First-principles data

We ran r2SCAN+rVV10 on h-BN-like bulk AlN (layers kept flat) with 8.33% cation-site Mg and 8.33% anion-site O substitution (stress-free, one quasi-random Al44Mg4N44O4 cell) and found that its CN_eff(O) is 4.3 and its average bond length lav of O is 1.972 Å.
When an O atom (bonded to 2 In and 2 Zn at 1.91 to 2.26 Å) in amorphous indium gallium zinc oxide with an atomic ratio of In:Ga:Zn = 2:1:2 (defect-free, quenched sample 3) is calculated with r2SCAN with semicore states (remark: such values missed their lab check; a learned potential made the glass), the C_Q (e²qQ/h) of ¹⁷O is 2.35 MHz.